* CrAs2 (Pnn2), at 10 GPa: HSE06 maximum spin magnetic moment on a single atom 2.808 μB
* TiCl3, sheet, +4% uniaxial strain along a shortest lattice vector: r2SCAN maximum spin magnetic moment on a single atom 0.893 μB, total energy per atom referenced to zero strain 3.455 meV atom⁻¹, uniaxial stress as force per unit width (positive for tension) 0.868 N/m
* Ca3CoO (Pm-3m, cubic), all spins aligned parallel: LDA maximum spin magnetic moment on a single atom 1.128 μB
* FeVAs2O8F2 (P-1): HSE06 maximum spin magnetic moment on a single atom 4.282 μB
* CrMn2I6 (C2/m, monoclinic): HSE06 maximum spin magnetic moment on a single atom 4.543 μB
* NiFe2Se4 (C2/m, monoclinic), biaxial ε∥ = -2.25%, (001) plane: HSE06 maximum spin magnetic moment on a single atom 3.231 μB
* NpO2F2 (neptunyl(VI) fluoride) (R-3m, rhombohedral), +2% [11-20] uniaxial strain: HISS maximum spin magnetic moment on a single atom 0.822 μB
* BaDyO6I (P312, trigonal): SCAN+rVV10 maximum spin magnetic moment on a single atom 4.895 μB